Formula & Space group & Theory & Result \\
\hline
ZrCo2Ga3 & P6/mmm, #191 & r²SCAN & stiffness matrix element C11 246 GPa; stiffness matrix element C12 99.0 GPa; stiffness matrix element C13 87.4 GPa; stiffness matrix element C33 320 GPa; stiffness matrix element C44 103 GPa \\
Rb3Zr2P5S18 & Cc & r2SCAN+rVV10 & stiffness matrix element C11 17.5 GPa; stiffness matrix element C12 15.6 GPa; stiffness matrix element C13 8.4 GPa; stiffness matrix element C22 18.6 GPa; stiffness matrix element C23 8.5 GPa; stiffness matrix element C33 39.9 GPa \\
La2Y3N4 & C2/m & r²SCAN & stiffness matrix element C46 -2.5 GPa \\
MgGa2Te2Se2 & C2, #5 & r2SCAN+rVV10 & stiffness matrix element C46 -0.1 GPa \\